When an O vacancy near the interface in HfO2/SiO2/Si(110) (1.9 Å into the amorphous SiO2 from interface 1, the upper (110) face of Si against SiO2, total charge 0, reaction: Si-Si + H2 → Si-H + H-Si) is calculated with r2SCAN+rVV10 + transition-state theory with a kT/h prefactor (remark: one path at one site in one model; not checked against measurements), the log10 of the ZPE-corrected forward rate constant in s⁻¹ at 125 °C is -7.9, the log10 of the ZPE-corrected forward rate constant in s⁻¹ at 400 °C is 0.9, the zero-point-corrected log10 of the reverse reaction rate in s⁻¹ at 125 °C is -13.1 and the zero-point-corrected log10 of the reverse reaction rate in s⁻¹ at 400 °C is -2.2.

When a Si dangling bond (backed by three O) near the interface of SiO2 on Si(001) (model 3) (3.6 Å into the amorphous SiO2 from interface 2, total charge 0, reaction: Si-H + H′2 → Si-H′ + HH′) is calculated with r2SCAN+rVV10 + transition-state theory with a kT/h prefactor (remark: one path at one site in one model; the same calculation in HSE06 missed its lab check), the log10 of the ZPE-corrected forward rate constant in s⁻¹ at 125 °C is -16.6, the log10 of the ZPE-corrected forward rate constant in s⁻¹ at 400 °C is -4.3, the zero-point-corrected log10 of the reverse reaction rate in s⁻¹ at 125 °C is -20.9 and the zero-point-corrected log10 of the reverse reaction rate in s⁻¹ at 400 °C is -6.9.